ωB97M-V/C-PCM//B3LYP-D4 gives the Si–H bond of SiH(NH₂)₂–H, a polysilazane or hydrogen-rich nitride cluster model, cleaved by OH⁻ in water (with 3 extra explicit water molecules and 1 M etchant, via an associative route other than the lowest route identified) (remark: this method missed its lab check) a Gibbs energy barrier at 25 °C (largest rise from the reactants or any minimum reached first) of 67.2 kJ/mol.

PBE0-D3(BJ)/SMD//B3LYP-D4 gives the aqueous cleavage of the Si-Si bond of SiH(SiH3)2-SiH3 (a cluster model of silicon) by HF2⁻ (no further explicit waters, etchant at 1 mol/L, direct path with no adduct) (remark: this method missed its lab check; B3LYP-D4 and ωB97M-V disagree, so the saddle may be misplaced; a lower path may exist; with so few waters the barrier may be far off) a Gibbs energy barrier at 25 °C (largest rise from the reactants or any minimum reached first) of 91.9 kJ/mol and a log10 of the Eyring rate per bond in s⁻¹ (25 °C, 1 mol/L of etchant) of -3.3.

ωB97M-V/C-PCM//B3LYP-D4 predicts that the reaction of SiH(SiH₃)F-SiH₃ (a silicon cluster model) with H₃O⁺ in water that hydrolyzes the Si–Si bond (3 extra explicit H2O, [etchant] = 1 M, direct, adduct-free alternative to the lowest pathway found) (remark: this method missed its lab check; probably too high, as the hydronium must stay beside the bond) has a Gibbs energy barrier at 25 °C (largest rise from the reactants or any minimum reached first) of 192.1 kJ/mol.

ωB97M-V/SMD//B3LYP-D4 gives Ge–Ge bond cleavage in GeH(OH)₂-GeH₃ (Ge cluster model) by H2O, assisted by H₃PO₄, in aqueous solution (3 additional explicit water molecules, 1 M etchant, direct pathway without adduct formation) (remark: this method missed its lab check; ωB97M-V's barriers for Ge and SiGe are far above those from measured etch rates) a Gibbs energy barrier at 25 °C (largest rise from the reactants or any minimum reached first) of 152.4 kJ/mol, a log10 of the Eyring rate per bond in s⁻¹ (25 °C, 1 mol/L of etchant) of -13.9 and a log10 of the second-order Eyring rate constant per bond in L mol⁻¹ s⁻¹ (25 °C, dilute limit) of -13.9.

r2SCAN-D4/SMD//B3LYP-D4 predicts that the aqueous oxidation of the Ge-Si bond of GeH3-SiH3 (a cluster model of SiGe) by peracetic acid with HF (3 further explicit waters, etchant at 1 mol/L, its parts already together, one-step oxidation) (remark: this method missed its lab check; ωB97M-V's barriers for Ge and SiGe are far above those from measured etch rates) has a Gibbs energy barrier at 25 °C (largest rise from the reactants or any minimum reached first) of 74.6 kJ/mol and a log10 of the Eyring rate per bond in s⁻¹ (25 °C, 1 mol/L of preassociated etchant) of -0.3.

LC-ωPBE-D3(BJ)/SMD//B3LYP-D4 gives HF₂⁻-mediated Hf–O bond breaking with NH₄⁺ participation in the HfO₂ model compound Hf(OH)₃-OHf(OH)₃ in water (extra explicit H2O: 3, etchant: 1 mol/L, preassociated, pathway: metal binds incoming ligand first) (remark: this method missed its lab check; the metal has fewer neighbors than in many solids, so may react far more easily than its film; the metal may hold too few waters; ωB97M-V's barriers on metals are below measured ones; forms with a further bridge, which can be much lower, were left out) a Gibbs energy barrier at 25 °C (largest rise from the reactants or any minimum reached first) of 52.1 kJ/mol and a log10 of the Eyring rate per bond in s⁻¹ (25 °C, 1 mol/L of preassociated etchant) of 3.7.

PBE0-D3(BJ)/SMD//B3LYP-D4 predicts that H₃O⁺-assisted Ge–O cleavage by aqueous HF in Ge(OH)F₂-OSiH₃ (a cluster model of oxidized SiGe) (explicit solvation by 3 extra waters, 1 molar etchant in preassociated form, associative channel, distinct from the lowest channel identified) (remark: this method missed its lab check; rough, as a constrained structure stands in for a saddle) has a Gibbs energy barrier at 25 °C (largest rise from the reactants or any minimum reached first) of 38.6 kJ/mol.

r2SCAN-D4/SMD//B3LYP-D4 predicts that the aqueous cleavage of the Si-O bond of Si(CH3)2-O in the ring Si(CH3)2O(SiH2O) (a cluster model of a low-k organosilicate) by HF with H3O⁺ (3 further explicit waters, etchant at 1 mol/L, its parts already together, an alternative to the lowest path found, direct path with no adduct) (remark: this method missed its lab check) has a Gibbs energy barrier at 25 °C (largest rise from the reactants or any minimum reached first) of 42.3 kJ/mol.

ωB97M-V/SMD//B3LYP-D4 gives the aqueous cleavage of the Si-C bond of Si(OH)3-CH2SiH3 (a cluster model of SiC or SiCO) by HF (6 further explicit waters, etchant at 1 mol/L, an alternative to the lowest path found, associative path) (remark: this method missed its lab check) a Gibbs energy barrier at 25 °C (largest rise from the reactants or any minimum reached first) of 171.8 kJ/mol.

r2SCAN-D4/SMD//B3LYP-D4 gives the aqueous cleavage of the Si-Si bond of SiH(OSiH3)(SiH3)-SiH3 (a cluster model of silicon's native oxide) by water (helped by H3PO4) (with 3 extra explicit water molecules and 1 M etchant, via an associative route other than the lowest route identified) (remark: this method missed its lab check) a Gibbs energy barrier at 25 °C (largest rise from the reactants or any minimum reached first) of 123.9 kJ/mol.

ωB97M-V/C-PCM//B3LYP-D4 predicts that the splitting of the SiH-Si bond by HF₂⁻ beneath the dimer of a water-solvated nine-atom Si(100) cage with dangling bonds saturated by hydrogen (microsolvated by 3 extra waters, 1 mol/L etchant, associative route) (remark: this method missed its lab check) has a Gibbs energy barrier at 25 °C (largest rise from the reactants or any minimum reached first) of 108.3 kJ/mol and a log10 of the Eyring rate per bond in s⁻¹ (25 °C, 1 mol/L of etchant) of -6.2.

ωB97M-V/SMD//B3LYP-D4 gives the aqueous cleavage of the Si-N bond of SiF2-NH in the ring SiF2NH(SiH2NH)3 (a cluster model of silicon nitride) by acid hydrolysis with H3O⁺ (3 further explicit waters, etchant at 1 mol/L, associative path) (remark: this method missed its lab check; ωB97M-V's Si-N barriers are far below those from measured etch rates) a Gibbs energy barrier at 25 °C (largest rise from the reactants or any minimum reached first) of 52.9 kJ/mol, a log10 of the Eyring rate per bond in s⁻¹ (25 °C, 1 mol/L of etchant) of 3.5 and a log10 of the second-order Eyring rate constant per bond in L mol⁻¹ s⁻¹ (25 °C, dilute limit) of 3.5.